[DFT (r2SCAN)] VH (I-4m2): magnetization M = 0.0 Bohr magnetons per atom
[r²SCAN+rVV10] triclinic ErH2(BH4) (P-1, no. 2) (remark: 4f moments left out): magnetization M = 0.0 Bohr magnetons per atom
[DFT (r2SCAN)] cubic intermetallic Zr6Ni18CuAl14 (Pm-3, no. 200): magnetization M = 0.0 Bohr magnetons per atom
[r²SCAN+rVV10] trigonal MgSb4Te4 (P-3m1, no. 164): magnetization M = 0.0 Bohr magnetons per atom
[DFT (r2SCAN)] orthorhombic TiPd3Si3 (titanium palladium silicide) (Cmc2_1, no. 36): magnetization M = 0.0 Bohr magnetons per atom
[DFT (r2SCAN)] ReN2 (P-6m2): magnetization M = 0.0 Bohr magnetons per atom
[r²SCAN+rVV10] orthorhombic Ag2TaSbO6 (Pbca, no. 61): magnetization M = 0.0 Bohr magnetons per atom
[r²SCAN+U+rVV10] monoclinic NiCo2SnO6 (nickel cobalt tin oxide) (C2/m, no. 12): magnetization M = 0.0 Bohr magnetons per atom